Relaxed structures from a DFT study of the gas-phase protolysis Cu(hfac)(vtms) + CH3OH → Cu(CH3O)(vtms) + Hhfac; Hhfac: hexafluoroacetylacetone (enol), hfac: hexafluoroacetylacetonate, vtms: vinyltrimethylsilane, SiC5H12

They can include metastable forms and fragments. Learned potentials proposed many of the starting structures.

A free molecule (6 C, 1 Cu, 15 H, 1 O and 1 Si atoms, singlet), relaxed in ωB97X-D3(BJ):
24
pbc="F F F"
Cu -0.824 0.125 1.755
C -1.903 -1.383 0.898
H -1.192 -2.217 0.951
H -2.849 -1.531 1.432
C -1.723 -0.343 0.011
H -2.562 0.357 -0.11
Si -0.23 -0.127 -1.123
C 1.146 -1.242 -0.524
H 1.482 -0.963 0.488
H 0.845 -2.302 -0.51
H 2.015 -1.155 -1.197
C 0.284 1.665 -1.033
H 0.561 1.945 -0.004
H -0.535 2.328 -1.354
H 1.15 1.857 -1.688
C -0.737 -0.584 -2.865
H -1.575 0.041 -3.212
H 0.102 -0.439 -3.563
H -1.052 -1.638 -2.925
C 1.546 1.114 2.91
H 2.023 1.361 1.935
H 1.919 1.862 3.639
H 1.957 0.131 3.226
O 0.151 1.137 2.862

The reactants' complex (11 C, 1 Cu, 6 F, 17 H, 3 O and 1 Si atoms, singlet), relaxed in ωB97X-D3(BJ):
39
pbc="F F F"
Cu -0.753 0.225 0.559
C -2.694 0.527 0.021
H -3.221 0.969 0.874
H -3.035 -0.469 -0.285
C -1.857 1.278 -0.782
H -1.72 2.332 -0.506
Si -1.202 0.696 -2.448
C -2.508 1.05 -3.744
H -2.746 2.125 -3.784
H -3.44 0.505 -3.525
H -2.161 0.743 -4.744
C -0.881 -1.147 -2.365
H -0.606 -1.529 -3.362
H -0.053 -1.379 -1.678
H -1.77 -1.705 -2.03
C 0.365 1.631 -2.833
H 0.178 2.716 -2.868
H 1.132 1.437 -2.068
H 0.769 1.329 -3.813
O 1.207 0.341 0.214
C 2.031 -0.485 0.669
C 1.807 -1.585 1.512
H 2.656 -2.195 1.808
C 0.531 -1.926 1.997
O -0.569 -1.374 1.773
C 0.419 -3.127 2.969
F -0.028 -2.699 4.165
F -0.456 -4.029 2.5
F 1.588 -3.757 3.174
C 3.485 -0.186 0.228
F 3.562 -0.133 -1.111
F 3.871 1.008 0.713
F 4.369 -1.103 0.654
C 0.615 1.824 3.016
H 1.071 2.447 2.237
H 0.592 2.389 3.963
H 1.232 0.919 3.145
O -0.706 1.5 2.577
H -1.073 0.841 3.178
